[rev-vdW-DF2] the reaction HfCpCl3(g) + Si2H6(g) → HfSi(s) + cyclo[CH(SiH3)CHCHCHCH](g) + 3 HCl(g) (remark: this method missed its lab check, putting depositions too far uphill): electronic reaction energy = 3.62 eV, reaction free energy with each gas at 1 bar (200 °C) = 2.45 eV, reaction free energy with each gas at 1 bar (300 °C) = 2.22 eV, reaction free energy with each gas at 1 bar (400 °C) = 1.99 eV
[r2SCAN+rVV10//rev-vdW-DF2] reaction 3 WO2Cl2(g) + 4 CO(g) → W(s) + 2 WOCl3(g) + 4 CO2(g) (remark: this method missed its lab check, putting depositions too far uphill): electronic reaction energy = -1.70 eV, reaction free energy with each gas at 1 bar (200 °C) = -0.57 eV, reaction free energy with each gas at 1 bar (300 °C) = -0.39 eV, reaction free energy with each gas at 1 bar (400 °C) = -0.22 eV
[optB88-vdW//rev-vdW-DF2] molybdenum growth reaction MoCl₅(gas) + 5/3 Al(CH₃)₃(gas) → Mo(solid) + 5/3 AlCl₃(gas) + 5/2 C₂H₆(gas) (remark: this method missed its lab check, putting depositions too far uphill): electronic reaction energy = -5.70 eV, reaction free energy with each gas at 1 bar (200 °C) = -5.91 eV, reaction free energy with each gas at 1 bar (300 °C) = -5.98 eV, reaction free energy with each gas at 1 bar (400 °C) = -6.04 eV
[r2SCAN+rVV10//rev-vdW-DF2] PtF₆(g) + 3 (CH₃)₃CNH₂(g) = Pt(s) + 3 CH₃C(CH₂)NH₂(g) + (3/2) C₂H₄(g) + 6 HF(g) (remark: this method missed its lab check, putting depositions too far uphill): electronic reaction energy = -2.71 eV, reaction free energy with each gas at 1 bar (200 °C) = -7.85 eV, reaction free energy with each gas at 1 bar (300 °C) = -8.84 eV, reaction free energy with each gas at 1 bar (400 °C) = -9.82 eV
[r2SCAN+rVV10//rev-vdW-DF2] reaction 2 Ni(EtCp)2(g) + 54 Al(CH3)2Cl(g) → Ni2Al3(s) + 24 AlH(CH3)2(g) + 27 Al(CH3)Cl2(g) + 18 C2H2(g) + 25 CH3(g) (remark: this method missed its lab check, putting depositions too far uphill): electronic reaction energy = 103.68 eV, reaction free energy with each gas at 1 bar (200 °C) = 71.17 eV, reaction free energy with each gas at 1 bar (300 °C) = 65.77 eV, reaction free energy with each gas at 1 bar (400 °C) = 60.31 eV
[optB88-vdW//rev-vdW-DF2] reaction Ti(CH3)Cl3(g) → 1/4 TiC(s) + 3/4 TiCl4(g) + 3/4 CH4(g) (remark: this method missed its lab check, putting depositions too far uphill): electronic reaction energy = -0.85 eV, reaction free energy with each gas at 1 bar (200 °C) = -0.99 eV, reaction free energy with each gas at 1 bar (300 °C) = -1.02 eV, reaction free energy with each gas at 1 bar (400 °C) = -1.05 eV
[rev-vdW-DF2] reaction TiF4(g) + 11/4 Si3H8(g) → TiSi2(s) + 1/2 SiF2(g) + 3 SiH3F(g) + H2(g) + 11/4 SiH4(g) (remark: this method missed its lab check, putting depositions too far uphill): electronic reaction energy = -0.67 eV, reaction free energy with each gas at 1 bar (200 °C) = -2.36 eV, reaction free energy with each gas at 1 bar (300 °C) = -2.68 eV, reaction free energy with each gas at 1 bar (400 °C) = -3.00 eV
[optB88-vdW//rev-vdW-DF2] reaction Ni(iPr-dad)2(g) + 6 N2H4(g) → Ni(s) + 16 HCN(g) + 20 H2(g), iPr-dad: 1,4-diisopropyl-1,4-diazabutadiene (remark: this method missed its lab check, putting depositions too far uphill): electronic reaction energy = 22.84 eV, reaction free energy with each gas at 1 bar (200 °C) = -2.30 eV, reaction free energy with each gas at 1 bar (300 °C) = -6.39 eV, reaction free energy with each gas at 1 bar (400 °C) = -10.54 eV
[r2SCAN+rVV10//rev-vdW-DF2] reaction 1/2 [ScBr3]2(g) + 7/2 Si2Cl6(g) → ScSi(s) + 3 SiBrCl3(g) + 3 SiCl4(g) (remark: this method missed its lab check, putting depositions too far uphill): electronic reaction energy = 1.14 eV, reaction free energy with each gas at 1 bar (200 °C) = -0.02 eV, reaction free energy with each gas at 1 bar (300 °C) = -0.23 eV, reaction free energy with each gas at 1 bar (400 °C) = -0.44 eV
[RPBE//rev-vdW-DF2] reaction Rh(C2H4)2(acac)(g) + 43/6 O3(g) → Rh(s) + 7 CO2(g) + 2 CO(g) + 15/2 H2O(g), acac: acetylacetonate (remark: this method missed its lab check, putting depositions too far uphill): electronic reaction energy = -53.07 eV, reaction free energy with each gas at 1 bar (200 °C) = -58.60 eV, reaction free energy with each gas at 1 bar (300 °C) = -59.78 eV, reaction free energy with each gas at 1 bar (400 °C) = -60.94 eV
[rev-vdW-DF2] reaction ZrCl4(g) + 4 SiH2I2(g) → ZrSi2(s) + 2 SiCl2(g) + 4 H2(g) + 8 I(g) (remark: this method missed its lab check, putting depositions too far uphill): electronic reaction energy = 17.02 eV, reaction free energy with each gas at 1 bar (200 °C) = 12.38 eV, reaction free energy with each gas at 1 bar (300 °C) = 11.44 eV, reaction free energy with each gas at 1 bar (400 °C) = 10.50 eV
[r2SCAN+rVV10//rev-vdW-DF2] reaction 1/2 [Cu(Me-amd)]2(g) → Cu(s) + 1/2 HMe-amd(g) + 1/2 CH3CHNCH3(g) + 1/2 HCN(g), HMe-amd: N,N'-dimethylacetamidine, Me-amd: N,N'-dimethylacetamidinate (remark: this method missed its lab check, putting depositions too far uphill): electronic reaction energy = 0.30 eV, reaction free energy with each gas at 1 bar (200 °C) = -0.62 eV, reaction free energy with each gas at 1 bar (300 °C) = -0.79 eV, reaction free energy with each gas at 1 bar (400 °C) = -0.97 eV